First-principles data

crystal & case & functional & remark & result \\
\hline
reaction Co(iPr-dad)2* → Co(CH3CH(CH3)NCHCNCH(CH3)CH3)(iPr-dad)* + H* on Co/Si-terminated CoSi(100) precovered with 2.6 CH3 per nm² & 1.56 nm² cell, iPr-dad: 1,4-diisopropyl-1,4-diazabutadiene & optB88-vdW//rev-vdW-DF2 & the same calculation in rev-vdW-DF2 missed its lab check on clean surfaces' barriers; the program warned about an electronic state & activation energy from the adsorbed reactant 0.75 eV \\
protolytic elimination of HBr from TaBr$_4$F + HF to form TaBr$_3$F$_2$ in the gas phase & - & transition-state theory with Eckart tunneling on PW6B95-D3(BJ)//ωB97X-D3(BJ) & the same calculation in ωB97M-V missed its lab check on rates & decadic logarithm of the reaction rate constant in cm³ per molecule per second at 100 °C in the high-pressure limit -13.3; decadic logarithm of the reaction rate constant in cm³ per molecule per second at 200 °C in the high-pressure limit -13.2; decadic logarithm of the reaction rate constant in cm³ per molecule per second at 300 °C in the high-pressure limit -13.1; decadic logarithm of the reaction rate constant in cm³ per molecule per second at 400 °C in the high-pressure limit -13.0 \\